Relaxed structures from a DFT study of these cases:
- an O vacancy with added N near the interface of amorphous HfO2 on amorphous Al2O3
- an O vacancy near the interface of amorphous HfO2 on amorphous Al2O3

They can include metastable forms and reference structures, such as a clean host or a free molecule. Learned potentials proposed many of the starting structures, and made any amorphous part.

A periodic cell (Al52Hf40NO157, charge +4, net moment 1 μB), relaxed in r2SCAN:
250
Lattice="11 0 0 0 11 0 0 0 23.3476" pbc="T T T"
Al 3.327 7.176 0.036
O 0.761 4.511 0.145
Hf 0.074 6.548 0.257
Hf 1.223 9.488 0.307
Hf 4.697 2.277 0.455
O 9.678 3.102 0.511
O 3.783 5.463 0.548
O 2.466 0.154 0.58
O 7.099 7.25 0.66
Hf 8.179 1.865 0.819
Hf 4.511 10.01 1.033
O 10.05 8.214 1.147
Hf 8.07 8.933 1.065
O 1.795 7.626 1.194
O 4.416 7.849 1.365
O 8.587 10.993 1.484
O 7.506 4.97 1.568
O 0.964 1.899 1.667
Hf 5.414 5.809 1.792
O 6.323 9.807 1.816
O 4.45 1.112 2.041
O 5.088 3.744 1.961
O 10.207 5.618 2.017
Hf 0.051 3.721 2.098
O 0.913 9.874 2.335
Hf 2.33 0.694 2.741
O 7.115 1.799 2.695
O 1.724 4.38 2.839
O 3.493 9.911 2.838
Hf 2.917 7.975 3.076
Hf 10.69 8.367 3.11
O 8.464 9.046 3.152
Hf 8.479 5.272 3.289
Hf 7.402 10.888 3.315
O 3.976 6.3 3.36
O 9.545 3.468 3.516
O 6.626 6.465 3.475
O 1.195 7.182 3.618
Hf 5.272 2.6 3.657
O 3.425 1.85 4.093
O 9.433 6.984 4.138
O 1.221 0.846 4.418
O 7.091 4.02 4.353
Hf 2.582 5.067 4.396
O 8.917 0.541 4.525
O 4.492 4.211 4.553
Hf 7.466 7.962 4.684
O 6.378 9.787 4.739
Hf 8.364 2.517 5.012
O 10.787 9.157 4.956
O 6.413 1.636 5.251
O 3.137 8.232 5.255
Hf 10.732 0.104 5.447
O 1.818 3.508 5.451
Hf 5.756 5.574 5.451
O 7.784 6.112 5.719
O 1.317 6.058 5.824
O 5.726 7.595 5.795
O 4.147 0.286 6.031
Hf 2.576 1.634 6.018
Hf 10.401 7.21 6.045
Hf 4.676 9.36 5.991
O 10.053 5.114 6.117
O 10.256 2.063 6.152
O 8.602 8.62 6.189
O 3.89 5.643 6.586
O 1.388 0.042 6.822
O 4.233 2.802 6.816
O 8.15 3.178 6.911
Hf 0.711 4.252 6.929
Hf 2.604 7.182 7.05
Hf 5.595 1.331 7.226
O 0.815 8.212 7.269
O 6.291 4.995 7.36
Hf 8.367 5.128 7.418
O 9.861 10.67 7.408
Hf 7.883 9.892 7.499
O 5.836 10.149 7.612
O 7.657 0.885 7.69
O 1.599 2.53 7.783
O 3.64 8.782 7.835
O 9.528 6.913 7.863
Hf 9.421 1.811 8.016
Hf 4.611 4.26 8.178
O 10.175 3.852 8.348
O 1.646 5.558 8.264
Hf 0.635 9.946 8.315
O 3.828 0.88 8.575
O 5.822 2.716 8.928
O 0.017 0.848 9.336
O 8.307 9.213 9.264
Hf 4.247 10.072 9.416
Hf 2.207 1.733 9.541
O 8.355 5.423 9.53
O 4.205 5.921 9.453
O 3.254 3.54 9.608
O 2.082 10.396 9.723
Hf 9.399 7.413 9.814
O 5.679 8.514 9.937
O 10.976 8.72 9.934
O 8.984 2.285 10.02
Hf 2.29 5.328 10.117
Hf 9.72 4.169 10.231
O 5.849 0.082 10.348
O 2.27 7.35 10.391
O 0.869 3.901 10.536
Hf 5.459 2.164 10.865
Hf 4.4 7.334 10.895
Hf 7.133 9.613 10.918
O 10.421 6.067 11.002
Hf 10.248 0.872 11.201
O 3.618 1.426 11.173
O 3.645 9.212 11.285
O 8.19 7.819 11.364
Hf 1.539 9.033 11.373
O 8.394 0.09 11.572
O 1.189 1.601 11.647
O 5.129 3.854 11.732
O 10.947 10.213 12.124
O 10.194 2.901 12.151
Al 1.028 3.371 12.222
O 3.332 5.868 12.213
O 5.858 6.679 12.228
N 9.023 3.465 12.551
Al 2.746 1.256 12.721
O 6.608 1.81 12.651
Al 10.666 6.306 12.728
Al 5.066 5.184 12.819
Al 7.368 7.412 12.895
O 0.963 7.536 12.878
O 6.906 9.215 12.972
Al 7.982 0.771 13.147
O 0.653 4.879 13.15
O 2.102 10.49 13.215
O 2.296 2.989 13.392
O 8.912 6.306 13.392
O 4.235 0.684 13.646
O 9.717 0.933 13.636
Al 2.438 6.712 13.578
O 8.941 3.357 13.885
Al 0.322 10.716 13.869
O 6.514 4.539 13.952
O 3.461 8.14 13.981
Al 5.676 1.515 14.17
Al 8.143 4.949 14.228
Al 3.572 10.026 14.25
O 4.495 5.695 14.506
O 7.019 0.372 14.608
O 6.764 7.378 14.746
Al 6.78 9.59 14.719
Al 1.575 4.132 14.751
O 0.87 1.214 14.882
Al 10.324 2.149 14.945
Al 4.82 7.483 15.009
O 2.015 5.869 15.106
O 5.102 9.427 15.25
O 10.742 9.704 15.182
O 10.877 3.819 15.422
Al 5.426 4.463 15.365
O 5.303 2.671 15.508
O 8.183 9.207 15.726
O 3.095 10.828 15.78
O 8.406 5.259 15.914
O 2.455 3.199 16.008
Al 8.192 7.411 16.015
Al 2.225 1.356 16.053
O 9.979 7.116 16.157
O 9.531 1.32 16.253
Al 9.264 10.479 16.404
Al 10.282 5.229 16.505
Al 0.056 8.516 16.486
O 4.247 7.236 16.664
Al 2.344 6.305 16.86
O 5.871 4.909 17.008
O 1.62 7.967 17.141
Al 4.298 10.287 17.055
Al 5.555 2.296 17.308
O 0.757 5.557 17.385
O 5.388 0.612 17.532
O 7.263 2.89 17.451
Al 7.649 4.735 17.491
O 7.333 7.117 17.539
Al 8.549 1.719 17.644
O 10.362 9.76 17.615
O 8.039 0.045 17.671
O 2.535 1.54 17.755
Al 2.568 3.374 17.822
Al 5.562 7.55 17.828
O 3.204 5.146 17.94
O 9.573 4.441 17.978
O 5.496 9.261 17.953
O 2.934 10.078 18.222
O 4.432 3.128 18.463
Al 4.891 4.941 18.559
Al 6.752 10.339 18.646
Al 2.09 8.668 18.714
O 1.159 3.531 18.933
Al 0.206 5.055 19.064
O 9.194 2.099 19.199
O 7.636 5.169 19.213
O 5.292 6.567 19.222
Al 2.68 0.513 19.287
Al 7.995 7.043 19.346
Al 10.681 10.395 19.251
O 0.849 0.651 19.538
O 9.711 6.974 19.536
O 7.571 8.92 19.476
Al 8.843 3.88 19.677
O 0.667 9.014 19.693
O 1.122 6.29 19.986
O 3.064 7.936 19.954
O 6.698 0.468 20.119
Al 0.975 2.311 20.205
O 2.731 2.005 20.31
O 5.349 4.431 20.326
O 9.447 10.792 20.413
Al 3.96 3.206 20.47
Al 0.005 7.59 20.49
Al 8.276 1.288 20.566
O 10.314 4.275 20.568
O 3.784 10.665 20.551
Al 2.696 6.332 20.81
O 7.858 3.057 20.919
Al 5.734 6.117 21.024
O 2.971 4.548 21.147
O 7.255 7.053 21.057
Al 7.243 8.805 21.199
Al 3.986 8.909 21.156
Al 5.288 0.318 21.292
O 5.063 2.25 21.483
O 5.657 9.413 21.565
Al 6.39 3.503 21.683
O 4.325 6.988 21.743
O 0.474 2.417 21.917
O 0.12 8.126 22.201
Al 9.574 10.65 22.158
O 8.503 1.028 22.343
Al 10.404 3.885 22.354
O 6.4 5.121 22.444
O 8.405 9.332 22.442
O 1.95 6.361 22.461
O 9.47 5.576 22.722
O 3.132 8.988 22.794
Al 2.518 4.571 22.929
O 0.128 10.979 22.886
O 5.187 0.386 23.077
Al 1.355 1.538 23.275
O 6.626 2.736 23.337
O 2.829 2.798 23.252
Al 7.805 5.761 23.315

A periodic cell (Al52Hf40NO157, charge -1), relaxed in r2SCAN:
250
Lattice="11 0 0 0 11 0 0 0 23.3476" pbc="T T T"
Al 7.804 5.748 -0.001
Al 3.331 7.168 0.003
O 0.76 4.522 0.147
Hf 0.068 6.566 0.247
Hf 1.21 9.507 0.338
Hf 4.707 2.303 0.438
O 2.427 0.179 0.533
O 9.671 3.101 0.505
O 3.772 5.46 0.527
O 7.149 7.267 0.655
Hf 8.178 1.853 0.79
Hf 4.536 9.994 0.965
Hf 8.091 8.959 1.071
O 1.772 7.614 1.155
O 10.082 8.251 1.161
O 4.445 7.834 1.318
O 8.619 10.998 1.475
O 7.489 4.979 1.597
O 0.987 1.944 1.674
O 6.337 9.837 1.794
Hf 5.366 5.833 1.853
O 4.409 1.171 2.015
O 5.074 3.773 1.952
O 10.19 5.653 2.021
Hf 0.074 3.778 2.149
O 0.912 9.855 2.359
O 7.057 1.772 2.597
O 3.461 9.95 2.648
Hf 2.346 0.734 2.759
O 1.647 4.419 3.04
Hf 2.9 8.014 3.052
Hf 10.672 8.346 3.174
O 8.455 9.039 3.169
Hf 8.442 5.271 3.333
O 3.912 6.301 3.323
Hf 7.404 10.913 3.36
O 9.555 3.494 3.55
O 6.61 6.474 3.505
Hf 5.275 2.65 3.658
O 1.193 7.173 3.674
O 3.451 1.873 4.124
O 9.425 6.966 4.209
O 7.094 3.988 4.346
O 1.234 0.881 4.435
O 8.964 0.588 4.502
O 4.494 4.254 4.594
Hf 2.565 5.2 4.611
Hf 7.461 7.95 4.741
O 6.381 9.774 4.727
O 3.183 8.545 4.944
O 10.771 9.184 4.988
O 6.449 1.585 5.138
Hf 8.389 2.534 5.082
Hf 10.758 0.139 5.51
O 1.856 3.561 5.583
Hf 5.692 5.585 5.615
O 7.724 6.072 5.797
O 5.73 7.612 5.832
O 4.149 0.281 6.024
O 1.273 6.098 6.047
Hf 4.61 9.311 6.003
Hf 2.619 1.68 6.106
Hf 10.444 7.19 6.149
O 10.265 2.127 6.233
O 9.998 5.112 6.182
O 8.592 8.591 6.252
O 3.774 5.889 6.444
O 1.415 0.06 6.832
O 4.296 2.825 6.933
O 8.062 3.209 6.932
Hf 0.584 4.153 7.048
Hf 5.637 1.256 7.144
O 0.832 8.224 7.368
O 9.904 10.648 7.426
O 7.73 0.86 7.49
O 6.218 5.051 7.511
Hf 8.342 5.114 7.551
Hf 7.918 9.875 7.573
O 5.867 10.149 7.636
Hf 2.523 6.987 7.652
O 3.652 8.749 7.808
O 1.579 2.475 7.856
O 9.505 6.872 7.956
Hf 9.386 1.865 8.162
O 1.441 5.389 8.41
Hf 0.662 9.996 8.376
O 9.998 3.882 8.491
O 3.834 0.826 8.595
Hf 4.808 4.058 8.568
O 5.964 2.376 8.825
O 4.056 5.965 9.237
O 10.99 0.865 9.389
O 8.389 9.304 9.351
Hf 4.291 9.986 9.388
Hf 2.244 1.699 9.624
O 3.145 3.586 9.688
O 8.116 5.434 9.698
O 2.142 10.399 9.751
O 2.194 7.385 9.922
Hf 9.5 7.447 9.89
O 5.757 8.492 9.922
O 10.98 8.796 9.965
O 8.811 2.228 10.065
O 5.893 0.016 10.333
Hf 2.132 5.297 10.303
O 0.76 3.857 10.629
O 5.725 4.088 10.553
Hf 9.585 4.066 10.735
Hf 5.704 1.991 10.838
Hf 4.499 7.185 10.826
O 10.52 6.144 11.036
Hf 7.206 9.622 11.044
Al 6.976 5.161 11.144
O 3.804 1.593 11.212
O 3.675 9.024 11.214
Hf 10.278 0.805 11.337
O 8.276 7.85 11.378
Hf 1.587 8.919 11.389
O 1.368 1.5 11.6
O 8.398 0.121 11.761
O 6.123 6.544 11.886
O 3.186 5.989 11.97
O 0.11 10.13 12.147
O 10.206 2.652 12.174
Al 0.895 3.218 12.279
N 8.303 4.683 12.268
O 6.662 1.874 12.546
Al 2.856 1.282 12.727
O 1.141 7.482 12.832
Al 10.659 6.382 12.852
Al 7.496 7.325 12.932
O 6.821 9.109 12.98
O 0.583 4.84 13.141
O 2.264 10.487 13.22
Al 8.19 1.153 13.338
O 2.274 2.988 13.387
Al 2.714 6.617 13.602
O 9.92 0.636 13.714
O 4.357 0.796 13.653
O 9.145 6.975 13.713
O 3.626 8.161 13.934
Al 0.463 10.637 13.934
Al 7.98 4.154 14.003
Al 5.753 1.831 14.2
O 6.272 3.711 14.19
Al 3.727 10.074 14.248
O 8.668 2.598 14.34
O 4.347 5.706 14.459
O 7.02 0.5 14.575
O 6.708 7.165 14.627
Al 1.504 4.145 14.696
Al 6.835 9.741 14.654
O 0.978 1.187 14.904
Al 10.29 2.034 14.938
Al 4.911 7.373 14.941
O 1.935 5.893 15.08
O 10.911 9.573 15.236
Al 5.091 4.35 15.291
O 5.208 9.484 15.293
O 10.863 3.73 15.364
Al 8.345 7.189 15.549
O 8.386 5.1 15.623
O 8.233 9.127 15.556
O 4.892 2.508 15.725
O 3.198 10.854 15.779
Al 2.366 1.423 15.992
O 2.415 3.301 16.011
O 10.024 6.97 16.225
O 9.729 1.139 16.361
Al 10.265 5.114 16.397
Al 9.309 10.35 16.357
Al 0.06 8.373 16.516
O 4.277 7.238 16.608
Al 2.331 6.247 16.825
O 5.761 4.854 16.91
Al 4.365 10.23 17.017
O 1.627 7.878 17.195
Al 7.573 4.781 17.261
O 0.768 5.427 17.339
O 7.409 6.978 17.333
Al 5.497 2.241 17.365
O 7.224 2.835 17.367
Al 8.524 1.647 17.519
O 10.311 9.603 17.64
O 7.995 10.969 17.563
O 5.379 0.553 17.725
O 2.566 1.581 17.73
Al 5.659 7.484 17.684
Al 2.506 3.42 17.806
O 9.554 4.408 17.9
O 5.521 9.182 17.935
O 3.203 5.163 17.985
O 2.949 10.054 18.188
O 4.419 3.132 18.54
Al 4.923 4.939 18.524
Al 6.728 10.318 18.589
Al 2.114 8.648 18.701
O 1.137 3.515 18.973
Al 0.136 5.035 19.012
O 9.134 2.044 19.106
O 7.578 5.116 19.059
O 5.361 6.576 19.148
Al 2.71 0.507 19.221
Al 7.998 6.989 19.195
Al 10.687 10.353 19.202
O 7.597 8.883 19.399
O 0.862 0.615 19.492
Al 8.775 3.832 19.536
O 9.716 6.9 19.482
O 0.684 8.987 19.695
O 3.062 7.903 19.949
O 1.096 6.239 19.969
O 6.726 0.397 20.125
Al 0.985 2.262 20.196
O 2.733 1.957 20.323
O 5.334 4.465 20.337
Al 3.956 3.194 20.416
O 9.467 10.776 20.38
Al 8.27 1.272 20.506
O 10.213 4.238 20.527
Al 10.989 7.551 20.451
O 3.808 10.633 20.517
O 7.804 3.026 20.822
Al 2.682 6.295 20.764
Al 5.765 6.13 20.975
O 7.295 7.03 20.97
O 2.957 4.521 21.128
Al 7.269 8.777 21.127
Al 4.003 8.88 21.131
Al 5.3 0.308 21.259
O 5.068 2.249 21.439
Al 6.385 3.518 21.639
O 5.677 9.377 21.561
O 4.345 6.974 21.714
O 0.47 2.42 21.906
Al 9.559 10.64 22.123
O 0.07 8.087 22.168
O 8.508 1.036 22.298
Al 10.373 3.89 22.329
O 6.442 5.133 22.409
O 1.955 6.36 22.424
O 8.392 9.328 22.416
O 9.463 5.564 22.727
O 3.133 8.98 22.772
Al 2.512 4.577 22.903
O 0.093 10.96 22.886
O 5.191 0.409 23.043
O 2.833 2.814 23.242
Al 1.356 1.567 23.279
O 6.633 2.754 23.296

A periodic cell (Al52Hf40NO157, charge -1), relaxed in r2SCAN:
250
Lattice="11 0 0 0 11 0 0 0 23.3476" pbc="T T T"
Al 7.788 5.763 0.001
Al 3.327 7.174 0.028
O 0.753 4.537 0.153
Hf 0.058 6.583 0.239
Hf 1.192 9.515 0.336
Hf 4.697 2.305 0.448
O 2.408 0.191 0.533
O 9.66 3.115 0.504
O 3.764 5.465 0.54
O 7.14 7.29 0.634
Hf 8.172 1.858 0.775
Hf 8.073 8.982 1.024
Hf 4.508 10.01 0.975
O 10.065 8.276 1.128
O 1.742 7.624 1.188
O 4.426 7.837 1.349
O 8.603 0.018 1.473
O 7.465 5.008 1.603
O 0.968 1.971 1.665
O 6.326 9.852 1.75
Hf 5.35 5.843 1.881
O 4.404 1.149 2.011
O 5.056 3.772 1.973
O 10.181 5.684 2.022
Hf 0.046 3.803 2.153
O 0.862 9.895 2.349
O 7.045 1.788 2.615
Hf 2.316 0.745 2.742
O 3.414 9.952 2.652
O 1.627 4.462 3.034
Hf 2.861 8.032 3.104
Hf 10.615 8.389 3.147
O 8.43 9.059 3.14
Hf 8.421 5.315 3.349
Hf 7.375 10.911 3.333
O 3.877 6.321 3.359
O 9.524 3.524 3.541
O 6.575 6.499 3.493
Hf 5.272 2.652 3.683
O 1.126 7.232 3.754
O 3.429 1.884 4.101
O 9.396 7.021 4.198
O 7.059 4.018 4.34
O 1.198 0.905 4.407
O 8.908 0.592 4.506
O 4.481 4.269 4.603
Hf 2.572 5.162 4.604
O 6.28 9.783 4.646
Hf 7.429 7.992 4.743
O 3.181 8.573 4.986
O 10.736 9.206 4.991
Hf 8.348 2.553 5.073
O 6.42 1.638 5.224
Hf 10.715 0.17 5.492
O 1.809 3.557 5.543
Hf 5.714 5.591 5.627
O 7.724 6.097 5.734
O 5.678 7.607 5.838
Hf 4.617 9.367 6.03
O 4.155 0.341 6.07
Hf 2.58 1.674 6.057
O 10.089 5.186 6.113
O 1.407 6.121 6.109
Hf 10.621 7.245 6.073
O 10.222 2.114 6.213
O 8.46 8.743 6.226
O 3.826 5.683 6.675
O 1.39 0.093 6.793
O 4.229 2.865 6.897
O 8.082 3.267 6.901
Hf 0.639 4.225 7.068
Hf 5.588 1.367 7.297
O 0.946 8.269 7.377
O 9.875 10.712 7.405
O 6.26 5.042 7.504
Hf 8.413 5.195 7.471
Hf 7.905 9.986 7.615
O 5.866 10.222 7.64
O 7.671 0.988 7.745
O 1.604 2.52 7.825
Hf 2.598 7.011 7.786
O 9.582 7.032 7.803
O 3.717 8.774 7.886
Hf 9.425 1.931 8.158
O 10.037 3.906 8.38
Hf 4.576 4.255 8.371
Hf 0.654 10.043 8.365
O 1.458 5.412 8.507
O 3.893 0.898 8.607
O 5.799 2.72 8.987
O 4.113 6.085 9.236
O 10.972 0.924 9.335
O 8.393 9.352 9.369
O 8.327 5.62 9.515
Hf 4.324 10.08 9.465
Hf 2.265 1.779 9.611
O 2.135 10.455 9.698
O 3.048 3.699 9.792
Hf 9.44 7.47 9.797
O 10.962 8.866 9.938
O 2.204 7.388 10.018
O 5.768 8.573 10.036
O 8.933 2.341 10.193
O 5.975 0.109 10.334
Hf 1.862 5.353 10.5
Hf 9.465 4.303 10.592
O 0.519 3.744 10.695
O 10.675 6.175 10.8
Hf 4.44 7.277 10.826
Hf 5.628 2.126 10.98
Hf 7.249 9.709 11.077
O 3.788 1.449 11.202
O 3.609 9.097 11.212
Hf 10.265 0.932 11.293
O 8.266 7.843 11.363
Hf 1.484 9.02 11.391
O 1.377 1.51 11.478
O 5.314 3.996 11.47
O 8.43 0.222 11.909
O 3.262 5.964 12.031
O 5.934 6.665 12.167
O 10.94 10.256 12.164
Al 0.845 3.171 12.35
N 9.173 4.724 12.503
Al 2.768 1.184 12.681
Al 10.391 6.175 12.723
O 0.92 7.487 12.654
O 6.521 1.79 12.785
Al 5.378 5.11 12.773
O 10.471 2.164 12.872
Al 7.445 7.412 12.919
O 0.941 4.977 12.981
O 6.84 9.164 12.977
O 2.147 10.4 13.092
O 2.28 2.882 13.379
Al 2.285 6.616 13.469
Al 8.094 0.964 13.562
O 4.178 0.603 13.678
O 9.008 7.043 13.768
O 6.61 4.405 13.916
O 3.397 8.024 13.918
Al 8.356 4.186 14.036
Al 0.34 10.509 13.958
Al 3.494 9.92 14.242
Al 5.607 1.381 14.254
O 9.574 0.134 14.415
O 8.543 2.485 14.442
O 4.549 5.542 14.356
O 6.881 0.246 14.727
Al 1.636 4.08 14.685
O 6.625 7.392 14.733
Al 6.755 9.446 14.752
O 0.894 1.054 14.854
Al 10.283 2.014 14.858
Al 4.764 7.361 14.89
O 0.461 9.146 14.972
O 2.082 5.809 15.078
O 10.895 3.804 15.193
O 5.013 9.359 15.231
Al 5.508 4.374 15.292
O 5.284 2.601 15.553
Al 8.411 7.245 15.58
O 8.501 5.081 15.693
O 8.249 9.106 15.684
O 3.079 10.771 15.786
Al 2.182 1.28 16.036
O 2.424 3.134 15.994
O 10.079 6.966 16.25
Al 9.226 10.583 16.211
Al 10.33 5.12 16.382
Al 0.144 8.376 16.444
O 9.907 1.407 16.517
O 4.256 7.095 16.571
Al 2.405 6.219 16.825
O 5.881 4.874 16.939
Al 4.329 10.19 16.965
O 1.665 7.814 17.231
Al 5.62 2.24 17.324
O 0.84 5.36 17.308
Al 7.701 4.862 17.356
O 7.457 6.93 17.357
O 10.413 9.784 17.38
O 7.297 2.899 17.484
O 8.05 0.12 17.553
O 5.395 0.537 17.566
Al 8.659 1.792 17.607
Al 5.677 7.431 17.616
O 2.545 1.506 17.744
Al 2.535 3.344 17.784
O 5.58 9.156 17.787
O 9.602 4.452 17.942
O 3.237 5.079 17.967
O 3 10.016 18.214
O 4.479 3.074 18.478
Al 4.947 4.903 18.51
Al 6.752 10.349 18.488
Al 2.111 8.63 18.7
O 1.161 3.48 18.961
Al 0.2 5.006 18.993
O 7.626 5.161 19.15
O 5.344 6.571 19.107
Al 10.659 10.383 19.065
Al 2.702 0.474 19.244
O 9.235 2.11 19.218
Al 8.001 7.036 19.215
O 7.584 8.932 19.349
O 0.863 0.588 19.51
O 9.696 6.982 19.513
Al 8.812 3.885 19.622
O 0.625 8.997 19.582
O 1.105 6.255 19.946
O 3.029 7.928 19.995
O 6.705 0.433 20.067
Al 0.973 2.239 20.19
O 2.734 1.958 20.31
O 5.322 4.463 20.308
O 9.455 10.77 20.308
Al 3.95 3.196 20.409
Al 0.001 7.583 20.431
Al 8.263 1.288 20.501
O 3.792 10.64 20.538
O 10.266 4.295 20.559
Al 2.678 6.306 20.781
O 7.807 3.044 20.854
Al 5.762 6.146 20.946
O 7.257 7.093 20.948
O 2.957 4.528 21.137
Al 7.263 8.834 21.082
Al 5.297 0.321 21.247
Al 3.999 8.891 21.153
O 5.064 2.262 21.438
O 5.676 9.412 21.543
Al 6.373 3.53 21.641
O 4.347 6.981 21.717
O 0.469 2.427 21.903
Al 9.584 10.638 22.051
O 0.108 8.121 22.152
O 8.518 1.026 22.281
Al 10.385 3.905 22.34
O 6.449 5.151 22.375
O 1.952 6.371 22.437
O 8.4 9.347 22.374
O 9.451 5.584 22.737
O 3.133 8.985 22.797
Al 2.508 4.583 22.912
O 0.092 10.968 22.859
O 5.167 0.418 23.035
O 2.826 2.82 23.248
Al 1.344 1.578 23.275
O 6.62 2.766 23.303
